{"compound": "tetragonal platinum tin antimonide Pt₇SnSb₂", "space_group": "#139", "system": "(100) facet, film 5.9 angstroms in thickness", "method": "PBEsol", "density of states within about 0.2 eV of the Fermi level [states/eV per atom]": 0.754}
{"compound": "Sr4S3", "space_group": "R-3m", "method": "r2SCAN", "computed band gap [eV]": 0.0}
{"compound": "PtNi3", "space_group": "Cmmm", "system": "neutral Ni-on-Pt antisite, 32-atom cell, Ni-rich", "method": "GAM", "remark": "doubtful: it includes the strain energy of another functional's geometry", "formation energy [eV]": 0.0}
{"compound": "LaRuGe3", "space_group": "I4mm", "system": "Si substituting for Ge (5-fold site), 1 in 15", "method": "HISS", "density of states within about 0.4 eV of the Fermi level [states/eV per atom]": 0.283}
{"compound": "trigonal Pd-Ni compound PdNi₅", "space_group": "#164", "method": "r2SCAN", "formation energy [eV/atom]": 0.1}
{"compound": "monoclinic ordered Cs₂Cd₀.₅Zn₀.₅Pb", "space_group": "#12", "method": "HSE06", "computed widest gap near the Fermi level [eV]": 0.678, "computed gap between filled and empty levels [eV]": 0.678}
{"compound": "triclinic H₂MnPO₅", "space_group": "#2", "method": "vdW-DF-cx", "net spin moment of the cell [μB]": 16, "largest spin moment on one atom [μB]": 3.569}
{"compound": "hexagonal Ti₄C₂PSe", "space_group": "#187", "method": "HSE06", "density of states within about 0.4 eV of the Fermi level [states/eV per atom]": 0.319}